| formula | space group | system | functional | remark | result |
|---|---|---|---|---|---|
| wurtzite aluminium nitride | - | Sc-Mg pair (Sc_{Al}–Mg_{Al}), charge 0, spin 1/2, about Cs symmetry, nucleus: N with 2 Al at 1.84 Å, 1 Mg at 1.99 Å and 1 Sc at 2.05 Å, 3.22 Å from the atom with the most spin | DFT-HSE06 | - | smallest-magnitude principal value of the ¹⁴N hyperfine tensor -0.84 MHz; intermediate-magnitude principal value of the ¹⁴N hyperfine tensor -0.91 MHz; A(¹⁴N) principal value (largest in magnitude) 11.3 MHz; core spin-polarisation contribution to the ¹⁴N Fermi contact term -3.99 MHz |
| H-covered Ru(0001) (θ = 1 ML, fcc sites) | - | surface Ru atom (bonded to 3 H and 9 Ru, and to Al of the adsorbate; level with the adsorbate-free surface's top heavy atom) beside intact adsorbed AlH3(NMe3), at a coverage of 0.99/nm² | PBEsol ΔSCF on r2SCAN+rVV10 geometries | its lab check passed, but had no case like this | BE(Ru 3d5/2) relative to the Fermi edge with single-line experimental calibration 279.57 eV; Ru 3d5/2 binding energy shift relative to the substrate peak -0.42 eV |
| parallel bilayer of MgCl2 on PtS2 with its upper layer shifted 5/6 of the cell's long diagonal from AbC CaB stacking | - | bottom-up stacking notation with anions in capitals, lattice-matched by strain, the AbC AbC registry lies at 1/3 | r2SCAN+rVV10 | not checked against measurements | stacking energy relative to AbC AbC 34.88 meV per unit cell; interlayer spacing d (between the facing atomic planes) 3.481 angstrom; out-of-plane potential difference (top minus bottom, in vacuum) 87.8 mV |
| gaseous WHF2 | - | name: difluorohydridotungsten | G0W0@ωB97X-D3(BJ)//ωB97X-D3(BJ) | not checked against measurements; a ground state's spin is unsure | vertical ionization energy from occupied level 7 (counted from the HOMO, degenerate levels as one) 15.6 eV; vertical ionization energy from occupied level 8 (counted from the HOMO, degenerate levels as one) 16.1 eV; vertical ionization energy from occupied level 9 (counted from the HOMO, degenerate levels as one) 16.7 eV; vertical ionization energy from occupied level 10 (counted from the HOMO, degenerate levels as one) 36.2 eV |
| bare tetragonal W2N(001), of the β-Mo2N type | - | ordered monolayer of the thiol C8H18S (R-SH → RS* + ½ H2, R = octyl), areal density 5.46 nm⁻², 1-molecule supercell | r2SCAN+rVV10 on rev-vdW-DF2 geometries | not checked against measurements | surface work function prior to functionalisation 3.92 eV |
| beta-gallia | C2/m | S-Be pair (S_{O}–Be_{Ga}), charge 0, spin 1/2, on the Ga site with 4 O at a mean 1.84 Å and the O site with 3 Ga at a mean 1.91 Å, about Cs symmetry, nucleus: O with 4 Ga at 1.87 to 2.09 Å, 2.99 Å from the atom with the most spin, mean of 2 alike | DFT-HSE06 | this charge is never the stable one | ¹⁷O HFC principal value Aii (lowest in magnitude) 0.13 MHz; ¹⁷O principal hyperfine coupling constant (middle by magnitude) -0.23 MHz; ¹⁷O HFC principal value Aii (greatest in magnitude) -9.00 MHz; core correction A1c to the ¹⁷O Fermi-contact hyperfine coupling 2.12 MHz |
| P21/c Hf0.5Zr0.5O2 with 6.25% of the cations replaced by Er, charge-balanced by O vacancies at 1.56% site concentration | - | film constrained in plane to the (111) net of the polar phase, biaxially strained by +2%, own lowest-energy orientation, alloy modeled by one Hf15Zr15Er2O63 SQS | DFT (LDA) | not checked against measurements | film energy relative to the polar orthorhombic phase (Pca2_1) film -2.6 meV per formula unit |
| gas-phase SiH4 activation by Pt(CH2CHCH2)2 through oxidative addition to yield PtH(CH2CHCH2)2(SiH3) | - | - | r2SCAN-D4//ωB97X-D3(BJ) | the same calculation in ωB97M-V missed its lab check on activation energies | enthalpic barrier at 298 K from infinitely separated reactants along the singlet reaction path 29.2 kJ mol⁻¹ |
| bulk GaN (P63mc) in which aluminum occupies 2.78% of the gallium positions (impurity density 1.2×10²¹ cm⁻³) | - | periodic dopants in charge state q = 0, undoped lattice parameters from r2SCAN, w/o SOC | DFT-r2SCAN | not checked against measurements | v_doped/v_undoped (conduction band velocity, supercell folding corrected, at the filling level for one electron per dopant) 1; Bloch spectral weight of the unfolded CB where EF would lie if each dopant donated one electron 100 %; Al contribution to the conduction band at the energy reached by filling it with one electron per dopant 0.3 %; pre-doping CB weight on the replaced atom at EF for 1 e⁻ per dopant 1.0 % |
| cubic diamond (carbon) | - | Ti substitutional (Ti_{C}), N↑ − N↓ equivalent to 0 μB at q = 0 and 1 μB at q = -1 | DFT-HSE06 | - | acceptor level (0/1−) above Ev 4.16 eV; acceptor level (0/1−) below Ec 1.13 eV |
| Si(110), with one H on each top Si atom, after replacing 7.2 H per nm² by I | - | removal of one surface atom as SiI(g), 1.25 nm² cell | rev-vdW-DF2//r2SCAN+rVV10 | not checked against measurements; a rebuilt layer, which a real surface needn't reach; an upper bound | lowest removal energy found among the sites, with any ligands supplied by the surface 4.87 eV |
| a parallel bilayer of GaS sliding from AbbA BccB to AbbA CaaC stacking | - | under a vertical pressure of 1 GPa, sites lettered from the bottom, anions in capitals | optB86b-vdW | the same calculation in r2SCAN+rVV10 missed its lab check | domain wall width w_shear (FK model) 3.42 nm |
| SiH3Cl(ads) → SiH2Cl(ads) + H(ads) on Si-terminated tetragonal WSi2(112), N(CH3)2-precovered at 4.0 nm⁻² | - | supercell area of 1.24 nm² | harmonic transition-state theory on RPBE//rev-vdW-DF2 | - | log10 of the reverse rate constant in s⁻¹ at 300 °C, per site at unit coverages 1.5; log10 γ (reaction probability per gas-phase collision with the surface, no blocking by the layer, 300 °C) -16.6 |
| cleavage of the Ge-Ge linkage in the Ge cluster model GeH(GeH3)2-GeH3 by aqueous F⁻ together with NH4⁺ | - | direct mechanism with no adduct intermediate, 3 additional explicit waters, preformed etchant complex at 1 mol/L | r2SCAN-D4/SMD//B3LYP-D4 | this method missed its lab check; ωB97M-V's barriers for Ge and SiGe are far above those from measured etch rates | activation free energy at 25 °C (largest rise from the reactants or any earlier minimum) 151.1 kJ mol⁻¹; log10 of the Eyring rate constant per bond (s⁻¹) at 25 °C and 1 M preassociated etchant -13.7 |
| RuTi | Pm-3m | K on Ti's site | DFT-r2SCAN | not checked against measurements; may not be converged with the cell's size | K impurity formation energy, referenced to bulk K and bulk Ti 6.93 eV |
| excess Ni atom in non-crystalline Al2SiO5 | - | q = 0, mean over supercells | PBEsol on r2SCAN geometries | not checked against measurements; a learned potential made the glass | Em for migration 10 Å away from the lowest-energy site 1.54 eV |